1. one argon atom introduced into the amorphous TaN structure, in one cell, at the most stable site, with nearby atoms N 2.54, Ta 2.62, N 2.71, Ta 2.77, N 2.79, N 2.80, Ta 2.85, N 2.91, Ta 3.34 Å away: DFT-r2SCAN (remark: a most stable site has a host atom moved to another place, and a lower one may have been missed; a learned potential made the glass) Ar vibrational frequency (frozen host, lowest of three modes) 184 cm⁻¹, rigid-host ν<sub>vib</sub>(Ar) for the middle of the three modes 195 cm⁻¹, vibrational frequency ν<sub>max</sub> of Ar (highest of 3 modes, fixed host) 254 cm⁻¹